Simulation summary

Calculations on ordered BaSr0.5Ca3.5Zn (space group I4mm) with DFT (r2SCAN) yield a formation energy of -0.04 eV/atom.